crystal  theory  remark  closest Al(ads)–Ni(surf) contact [angstrom]  shortest bond from adsorbate Al to surface Al [angstrom]  closest Cl(ads)–Al(surf) contact [angstrom]  closest I(ads)–Al(surf) contact [angstrom]  closest I(ads)–Ni(surf) contact [angstrom]  Al–Cl bond length in the adsorbate [angstrom]
AlClI2 on the mixed aluminum/nickel-terminated NiAl (110) surface  rev-vdW-DF2  a pose with a barely broken bond is lower; some starts fell apart, so it may be short-lived  2.30  3.06  2.78  3.08  2.81  2.20